According to HSE06, RuIr3 (space group Pm-3m, no. 221) has a volume of 14 Å³/atom.